Simulation summary

[DFT (r2SCAN)] TiAl (P4/mmm, #123), free-standing [001] nanowire (d = 0.63 nm), indices of the four-atom cell, 8 atoms per repeat, as Al4Ti4: fraction of bulk bonds broken in the ideal cut (bond cutoff 3.37 Å) = 44 %, ratio of undercoordinated to total atoms Nuc/N_tot for the ideal bulk truncation = 100 %
[DFT (r2SCAN)] IrAl (Pm3̄m, #221), free-standing [110] nanowire (d = 0.57 nm), 8 atoms per repeat, as Al4Ir4: fraction of bulk bonds broken in the ideal cut (bond cutoff 3.11 Å) = 46 %, ratio of undercoordinated to total atoms Nuc/N_tot for the ideal bulk truncation = 100 %
[DFT (r2SCAN)] CoSi₂ (Fm3̄m, #225), free-standing [100] nanowire (d = 0.6 nm), 12 atoms per repeat, as Co4Si8: fraction of bulk bonds broken in the ideal cut (bond cutoff 2.76 Å) = 36 %, ratio of undercoordinated to total atoms Nuc/N_tot for the ideal bulk truncation = 92 %
[DFT (r2SCAN)] Al (Fm-3m), free-standing 0.87 nm diameter [100] nanowire, 15 atoms per repeat: fraction of bulk bonds broken in the ideal cut (bond cutoff 3.38 Å) = 32 %, ratio of undercoordinated to total atoms Nuc/N_tot for the ideal bulk truncation = 80 %
[DFT (r2SCAN)] Ag (Fm-3m), free-standing 0.77 nm diameter [111] nanowire, 19 atoms per repeat: fraction of bulk bonds broken in the ideal cut (bond cutoff 3.48 Å) = 37 %, ratio of undercoordinated to total atoms Nuc/N_tot for the ideal bulk truncation = 95 %
[DFT (PBEsol)] CoAl (Pm3̄m, #221), free-standing [111] nanowire (d = 0.64 nm), 14 atoms per repeat, as Al7Co7: fraction of bulk bonds broken in the ideal cut (bond cutoff 2.93 Å) = 37 %, ratio of undercoordinated to total atoms Nuc/N_tot for the ideal bulk truncation = 86 %
[DFT (r2SCAN)] TaN (P6̄m2, #187), free-standing [101̄0] nanowire (d = 1.23 nm), 56 atoms per repeat, as Ta28N28: fraction of bulk bonds broken in the ideal cut (bond cutoff 2.67 Å) = 19 %, ratio of undercoordinated to total atoms Nuc/N_tot for the ideal bulk truncation = 50 %
[DFT (r2SCAN)] Mo (Im3̄m, #229), free-standing [110] nanowire (d = 1.04 nm), 24 atoms per repeat: fraction of bulk bonds broken in the ideal cut (bond cutoff 3.28 Å) = 27 %, ratio of undercoordinated to total atoms Nuc/N_tot for the ideal bulk truncation = 75 %